Formula & Space group & System & Method & Remark & Result \\
\hline
rhombohedral Pb$_{5}$Se$_{4}$Te & R-3m & at 8 GPa & LDA & doubtful: the gap is so narrow that the bands may be crossed or inverted & computed smallest direct gap 0.096 eV \\
orthorhombic ZrTaN$_{2}$ & Pmc2$_{1}$ & - & GGA-PBEsol & - & density of states within about 0.2 eV of the Fermi level 0.384 states/eV per atom; shear modulus (Hill average) 67.05 GPa; Young's modulus (Hill average) 179.5 GPa; Poisson's ratio (Hill average) 0.338; longitudinal speed of sound in a polycrystal 5.468 km/s; transverse speed of sound in a polycrystal 2.703 km/s \\
SrNiRuGe2 & I-4m2 & -3% biaxial strain in the (001) plane & r²SCAN & - & lattice constant a 3.955 Å; lattice constant c 11.71 Å; density 7.119 g/cm³; mean distance to the nearest neighbour 2.546 Å; shortest distance from Ru to its first shell of neighbours 2.375 Å; longest distance from Ru to its first shell of neighbours 2.375 Å \\
trigonal AlBP$_{2}$ & P3m1 & +0.5% uniaxial strain along [1-100] & r²SCAN & - & volume 16.0 Å³ per atom \\
ZnSc2SeS3 & Cm & - & r2SCAN+D3(BJ)-ATM & doubtful: it includes the strain energy of another functional's geometry & formation energy -1.59 eV per atom \\
monoclinic Al$_{3}$GaN$_{3}$P & Cm & +3% biaxial strain in the (010) plane, other dimensions held & GGA-PBEsol & - & lowest optical phonon at the zone centre (negative if imaginary) 138.9 cm⁻¹ \\
rhombohedral SnPb$_{2}$Br$_{6}$ & R-3m & - & HSE & - & computed band gap 2.78 eV \\
B2 CoTi & - & - & GGA-PBEsol & - & net magnetic moment 0.40 μB per atom \\